{"compound": "scandium tantalum tungsten carbide (ScTaW2C4)", "space_group": "R-3m", "system": "dilute Cu solute", "method": "r2SCAN meta-GGA", "heat of solution of Cu [eV]": 1.45, "heat of solution of Cu at saturation [eV]": 1.45, "change of volume by one atom of Cu [Å³]": 2.9, "excess of the heat at saturation over that from the element [eV]": 0.00}
{"compound": "Sc3Hf4N8", "space_group": "C2/m", "system": "dilute Cu solute", "method": "r2SCAN meta-GGA", "heat of solution of Cu [eV]": 1.62, "heat of solution of Cu at saturation [eV]": 1.62, "change of volume by one atom of Cu [Å³]": 2.5, "excess of the heat at saturation over that from the element [eV]": 0.00}
{"compound": "B9C3N8", "space_group": "P-4m2", "system": "dilute Cu solute", "method": "r2SCAN meta-GGA", "heat of solution of Cu [eV]": 2.96, "heat of solution of Cu at saturation [eV]": 2.96, "change of volume by one atom of Cu [Å³]": 7.0, "excess of the heat at saturation over that from the element [eV]": 0.00}
{"compound": "HfZr4N4", "space_group": "I4/m", "system": "dilute Cu solute", "method": "r2SCAN meta-GGA", "heat of solution of Cu [eV]": 2.26, "heat of solution of Cu at saturation [eV]": 2.67, "change of volume by one atom of Cu [Å³]": 12.2, "excess of the heat at saturation over that from the element [eV]": 0.41}
{"compound": "Ta-W compound TaW4", "space_group": "I4/mmm", "system": "dilute Cu solute", "method": "r2SCAN meta-GGA", "heat of solution of Cu [eV]": 1.71, "heat of solution of Cu at saturation [eV]": 1.71, "change of volume by one atom of Cu [Å³]": -2.4, "excess of the heat at saturation over that from the element [eV]": 0.00}
{"compound": "Re-Ir compound ReIr", "space_group": "Pmma", "system": "dilute Cu solute", "method": "r2SCAN meta-GGA", "heat of solution of Cu [eV]": 0.81, "heat of solution of Cu at saturation [eV]": 0.81, "change of volume by one atom of Cu [Å³]": -1.6, "excess of the heat at saturation over that from the element [eV]": 0.00}
{"compound": "MoNb2CN2", "space_group": "Amm2", "system": "dilute Cu solute", "method": "r2SCAN meta-GGA", "heat of solution of Cu [eV]": 2.67, "heat of solution of Cu at saturation [eV]": 2.67, "change of volume by one atom of Cu [Å³]": -2.1, "excess of the heat at saturation over that from the element [eV]": 0.00}
{"compound": "V2CN", "space_group": "P63/mmc", "system": "dilute Cu solute", "method": "r2SCAN meta-GGA", "heat of solution of Cu [eV]": 2.23, "heat of solution of Cu at saturation [eV]": 2.23, "change of volume by one atom of Cu [Å³]": -0.4, "excess of the heat at saturation over that from the element [eV]": 0.00}
{"compound": "titanium nitride (Ti8N7)", "space_group": "P4332", "system": "dilute Cu solute", "method": "r2SCAN meta-GGA", "heat of solution of Cu [eV]": 2.83, "heat of solution of Cu at saturation [eV]": 2.83, "change of volume by one atom of Cu [Å³]": 0.2, "excess of the heat at saturation over that from the element [eV]": 0.00}
{"compound": "Zr4BN", "space_group": "Cmmm", "system": "dilute Cu solute", "method": "r2SCAN meta-GGA", "heat of solution of Cu [eV]": 1.20, "heat of solution of Cu at saturation [eV]": 1.80, "change of volume by one atom of Cu [Å³]": 10.3, "excess of the heat at saturation over that from the element [eV]": 0.60}
{"compound": "Ti2V4C5", "space_group": "C2/m", "system": "dilute Cu solute", "method": "r2SCAN meta-GGA", "heat of solution of Cu [eV]": 3.32, "heat of solution of Cu at saturation [eV]": 3.32, "change of volume by one atom of Cu [Å³]": 1.7, "excess of the heat at saturation over that from the element [eV]": 0.00}
{"compound": "CrWNb3SiB2", "space_group": "Fmm2", "system": "dilute Cu solute", "method": "r2SCAN meta-GGA", "heat of solution of Cu [eV]": 1.20, "heat of solution of Cu at saturation [eV]": 1.31, "change of volume by one atom of Cu [Å³]": 0.1, "excess of the heat at saturation over that from the element [eV]": 0.11}
{"compound": "Fe3CoB8", "space_group": "Pm", "system": "dilute Cu solute", "method": "r2SCAN meta-GGA", "heat of solution of Cu [eV]": 1.91, "heat of solution of Cu at saturation [eV]": 1.91, "change of volume by one atom of Cu [Å³]": 3.2, "excess of the heat at saturation over that from the element [eV]": 0.00}
{"compound": "Co-Al compound Co7Al", "space_group": "Fm-3m", "system": "dilute Cu solute", "method": "r2SCAN meta-GGA", "heat of solution of Cu [eV]": 0.29, "heat of solution of Cu at saturation [eV]": 0.29, "change of volume by one atom of Cu [Å³]": -1.3, "excess of the heat at saturation over that from the element [eV]": 0.00}
{"compound": "Fe-Co compound Fe7Co", "space_group": "Im-3m", "system": "dilute Cu solute", "method": "r2SCAN meta-GGA", "heat of solution of Cu [eV]": 0.33, "heat of solution of Cu at saturation [eV]": 0.33, "change of volume by one atom of Cu [Å³]": 1.8, "excess of the heat at saturation over that from the element [eV]": 0.00}
{"compound": "Cr2B", "space_group": "I4/mcm", "system": "dilute Cu solute", "method": "r2SCAN meta-GGA", "heat of solution of Cu [eV]": 1.20, "heat of solution of Cu at saturation [eV]": 1.20, "change of volume by one atom of Cu [Å³]": 0.6, "excess of the heat at saturation over that from the element [eV]": 0.00}